{"compound": "V6WSn", "space_group": "Pm-3", "method": "WC", "enthalpy of formation [eV/atom]": -0.06}
{"compound": "ScCuSe2", "space_group": "P-421m", "method": "MACE-MPA-0 (machine-learned potential)", "enthalpy of formation [eV/atom]": -1.10}
{"compound": "CsLiSe", "space_group": "#187", "method": "MACE-MPA-0 (machine-learned potential)", "enthalpy of formation [eV/atom]": -1.13}
{"compound": "Bi2GeSb2Te7", "space_group": "#164", "method": "LDA", "remark": "doubtful: it includes the strain energy of another functional's geometry", "enthalpy of formation [eV/atom]": -0.13}
{"compound": "Zr2TaIn", "space_group": "P4/mmm", "method": "MS-PBEl", "enthalpy of formation [eV/atom]": -0.17}
{"compound": "Pb2IrBiO6", "space_group": "R-3", "method": "LDA", "remark": "doubtful: it includes the strain energy of another functional's geometry", "enthalpy of formation [eV/atom]": -1.38}
{"compound": "Ag4OSe", "space_group": "#99", "method": "MACE-MPA-0 (machine-learned potential)", "enthalpy of formation [eV/atom]": -0.08}
{"compound": "AlC3Nb2Ti", "space_group": "#160", "method": "r²SCAN", "enthalpy of formation [eV/atom]": -0.44}
{"compound": "CdSSe3Zn3", "space_group": "#156", "method": "MACE-MPA-0 (machine-learned potential)", "enthalpy of formation [eV/atom]": -0.69}
{"compound": "AgCuIn", "space_group": "#9", "method": "PET-OMat-S (machine-learned potential)", "enthalpy of formation [eV/atom]": 0.02}
{"compound": "AuKNa2Se2", "space_group": "#58", "method": "LDA", "enthalpy of formation [eV/atom]": -0.85}
{"compound": "BeHg3Te4", "space_group": "#115", "method": "revTPSS", "enthalpy of formation [eV/atom]": -0.12}
{"compound": "NV2", "space_group": "#58", "method": "revTPSS", "remark": "doubtful: it includes the strain energy of another functional's geometry", "enthalpy of formation [eV/atom]": -0.98, "measured": "NV2 (P-31m): formation enthalpy = -264.5 kJ/mol (298 K)"}
{"compound": "NbNiPd", "space_group": "#107", "method": "PET-OMat-S (machine-learned potential)", "enthalpy of formation [eV/atom]": -0.29}
{"compound": "B2Ni2Ti", "space_group": "#139", "method": "SevenNet-l3i5 (machine-learned potential)", "enthalpy of formation [eV/atom]": -0.68}
{"compound": "SSeSi", "space_group": "#10", "method": "r2SCAN+SOC", "remark": "doubtful: it includes the strain energy of another functional's geometry", "enthalpy of formation [eV/atom]": -0.50}
{"compound": "AuBa2Sr", "space_group": "#123", "method": "PET-MAD-S 1.6 (machine-learned potential)", "enthalpy of formation [eV/atom]": -0.42}
{"compound": "Bi2La3Sb", "space_group": "#164", "method": "r2SCAN+SOC", "enthalpy of formation [eV/atom]": -1.38}
{"compound": "TaMn3Ge2C2", "space_group": "P3m1", "method": "r2SCAN+rVV10", "enthalpy of formation [eV/atom]": -0.20}
{"compound": "BaIn2P2", "space_group": "#166", "method": "LDA", "enthalpy of formation [eV/atom]": -0.62}
{"compound": "AlAsGa2P2", "space_group": "#44", "method": "LDA", "remark": "doubtful: it includes the strain energy of another functional's geometry", "enthalpy of formation [eV/atom]": -0.42}
{"compound": "Cr2NiPt5", "space_group": "I4/mmm", "method": "GGA-PBEsol", "enthalpy of formation [eV/atom]": -0.20}
{"compound": "In2NbTi", "space_group": "#123", "method": "PET-OMAD-S (machine-learned potential)", "enthalpy of formation [eV/atom]": -0.11}
{"compound": "PbGeO4", "space_group": "P-421m", "method": "GGA-PBEsol", "enthalpy of formation [eV/atom]": -1.24}
{"compound": "TaSiP", "space_group": "P4/nmm", "method": "MACE-MPA-0 (machine-learned potential)", "enthalpy of formation [eV/atom]": -0.57}
{"compound": "CGaTa3", "space_group": "#63", "method": "optB88-vdW", "remark": "doubtful: it includes the strain energy of another functional's geometry", "enthalpy of formation [eV/atom]": -0.49}
{"compound": "ordered AuGa0.25Al0.75", "space_group": "#123", "method": "AM05", "remark": "doubtful: it includes the strain energy of another functional's geometry", "enthalpy of formation [eV/atom]": -0.23}
{"compound": "Lu4C3", "space_group": "I-43d", "method": "SevenNet-l3i5 (machine-learned potential)", "enthalpy of formation [eV/atom]": -0.39}
{"compound": "H4Na4S3Te", "space_group": "#1", "method": "r²SCAN", "enthalpy of formation [eV/atom]": -0.58}
{"compound": "Pb3S2Te3Zn2", "space_group": "#8", "method": "GGA-PBEsol", "enthalpy of formation [eV/atom]": -0.34}
{"compound": "C5Si4Ti", "space_group": "#119", "method": "GGA-PBEsol", "enthalpy of formation [eV/atom]": -0.17}
{"compound": "GdI6In2Rb", "space_group": "#146", "method": "MACE-MPA-0 (machine-learned potential)", "enthalpy of formation [eV/atom]": -1.22}